DFT results

formula, space group, method, ΔEf [eV per atom]
Mg4HfSn4GeF30, P1, r2SCAN, -3.2
lithium borocarbide, "P63/mmc, #194", r2SCAN+rVV10, -0.5
Cs3SiB11H2, "I4mm, #107", r2SCAN+rVV10, -0.2
Li6SrCa3P2N8, P-3m1, r2SCAN, -1.0